DFT results

1. Cr₂S₄Ti(001) surface [C2/m], 5.3 Å thick layer: AM05 density of electronic states g(E) within roughly 0.2 eV on either side of the Fermi level 0.799 states/eV per atom, spin polarization around the Fermi energy 26.72 %, maximum spin magnetic moment on a single atom 1.476 Bohr magnetons
2. S₄SnTi [P3̄m1], neutral S vacancy (V_S) (next to 3 Ti), pure-element reservoirs, 24-atom supercell: SevenNet-0+D3(BJ) (machine-learned potential) formation enthalpy 2.06 eV
3. Cu2GaAlO4 [P2/m], neutral O interstitial, 32-atom cell, from the pure elements: MACE-MPA-0+D3(BJ) (machine-learned potential) formation enthalpy 0.09 eV
4. wurtzite MgTe(101̄0) surface, 11.9 Å thick layer: LDA (remark: doubtful: it includes the strain energy of another functional's geometry) surface energy γ 0.38 J m⁻²
5. Na3OCl [Pm-3m], neutral Cl vacancy, 40-atom cell, from the pure elements: r2SCAN+D3(BJ)-ATM formation enthalpy 5.14 eV
6. α-BW(110) surface, 4.4 Å thick layer: r²SCAN average nearest-neighbor distance ⟨dNN⟩ 2.035 angstrom, film thickness (nucleus to nucleus) 2.764 angstrom, shortest interatomic distance d_min 1.792 angstrom
7. MgZn3O4 [R3m], neutral Zn interstitial, 32-atom cell: PBE max. displacement of host atoms 0.200 angstrom
8. ordered In₀.₅Ga₀.₅Se₀.₅Te₀.₅ [R3m], two-dimensional (2D) nanosheet, 1 layer thick: PBE+D3 (remark: doubtful) EA 3.71 eV
9. CaMg3H8 [Immm], Ga substituting for Mg (site 1 of 2), 1 in 6: RPBE (remark: doubtful) energy of substitution 2.19 eV
10. CdCl₄Mn [C2/m], two-dimensional (2D) nanosheet, 2 ML: rev-vdW-DF2 maximum spin magnetic moment on a single atom 4.436 Bohr magnetons
11. ordered BaZr₀.₅Ti₀.₅O₃ [Fm3̄m], neutral Zr vacancy (V_Zr), supercell size: 40 atoms: r²SCAN (remark: doubtful: the moment doesn't fit the electron count, so bands are partly filled on this k-mesh) net μ_spin per cell 3.333 Bohr magnetons, maximum spin magnetic moment on a single atom 0.395 Bohr magnetons
12. AsB₃Ga₃Sb₅ [Cm]: PET-OMat-S (machine-learned potential) formation enthalpy 0.23 eV atom⁻¹
13. ordered In₀.₈Al₀.₁Ga₀.₁P₀.₂As₀.₈ [Pm]: vdW-DF-cx (remark: doubtful: it includes the strain energy of another functional's geometry) formation enthalpy -0.22 eV atom⁻¹
14. HfSiSe [Pmmn], neutral Se interstitial, under -1% of biaxial strain in the (100) plane, 24-atom cell: PBEsol calculated E_gap (HOMO-LUMO) 0.000 eV
15. CsInSe₃(100) surface [P2₁/c], 8.0 Å thick layer: LDA (remark: doubtful: it includes the strain energy of another functional's geometry) surface energy γ 0.13 J m⁻²
16. ordered Mg₀.₂Hg₀.₂Zn₀.₆S [Cm], neutral Zn vacancy (V_Zn) (site 3 of 3), supercell size: 30 atoms: PBE (remark: doubtful: the moment doesn't fit the electron count, so bands are partly filled on this k-mesh) net μ_spin per cell 0.989 Bohr magnetons, maximum spin magnetic moment on a single atom 0.175 Bohr magnetons
17. In2NAs [R3m], neutral In-on-As antisite, 28-atom cell, from the pure elements: vdW-DF-cx (remark: doubtful: it includes the strain energy of another functional's geometry) formation enthalpy 0.57 eV
18. ordered HgSe₀.₅Te₀.₅(010) surface [Pmc2₁], 7.7 Å thick layer: r2SCAN+D3(BJ) calculated bandgap energy 0.64 eV
19. CrO₅Pb₂ [C2/m], neutral interstitial Pb (Pbᵢ), supercell size: 32 atoms: PBE max. displacement of host atoms 0.656 angstrom
20. SnBiSbTe4 [R3m], sheet, 1 layer: LDA calculated minimum direct energy gap 0.862 eV
21. TiNiSi [F-43m]: LDA calculated largest energy gap near the Fermi level 0.785 eV, calculated E_gap (HOMO-LUMO) 0.785 eV
22. hexagonal-diamond Ge(112̄0) surface, 6.0-Å-thick slab passivated with hydrogen: LDA calculated minimum direct energy gap 2.174 eV
23. Ge₃Pb [P4̄m2], neutral Ge vacancy (V_Ge) (next to 2 Ge and 2 Pb), supercell size: 32 atoms: r²SCAN density of electronic states g(E) within roughly 0.4 eV on either side of the Fermi level 0.297 states/eV per atom
24. InGaSbBi [R3m]: PBEsol (remark: doubtful) density of electronic states g(E) within roughly 0.4 eV on either side of the Fermi level 0.122 states/eV per atom
25. corundum O₃V₂ [R3̄c]: PBEsol unit-cell parameter a 4.775 angstrom, length of lattice vector c 14.23 angstrom, crystallographic density Dx 5.315 g/cm³, average nearest-neighbor distance ⟨dNN⟩ 1.947 angstrom, shortest interatomic distance d_min 1.947 angstrom [experiment: a = 4.954, c = 14.008 Å (karelianite), density = 5.016 g/cm³ (karelianite, corundum type, X-ray density)]
26. NiSi [Pmmn], (100) surface, 5.9 Å film: SevenNet-0 (machine-learned potential) (remark: doubtful) surface energy γ 1.26 J m⁻²
27. ordered AlSb₀.₅As₀.₅ [P4̄m2]: HSEsol calculated largest energy gap near the Fermi level 1.271 eV, calculated E_gap (HOMO-LUMO) 1.271 eV
28. BaSrF4 [R-3m]: LDA elastic stiffness constant C33 123.2 GPa, elastic stiffness constant C44 32.24 GPa
29. MgO(001) surface, 12.7 Å thick layer: r²SCAN calculated bandgap energy 4.24 eV [experiment: bulk MgO (rock salt, Fm-3m): band gap = 7.7 eV]
30. CTaTi(112̄0) surface [P3m1], 10.7 Å thick layer: PBE calculated bandgap energy 0.00 eV
31. FNiV(112̄0) surface [R3m], 3.9 Å thick layer: PBE surface energy γ 1.27 J m⁻²
32. ordered Hf₀.₅Zr₃.₅C₃N [C2/m]: PET-OMat-S (machine-learned potential) polycrystalline shear wave velocity 4.663 km s⁻¹, θD from the mean sound velocity 656.2 K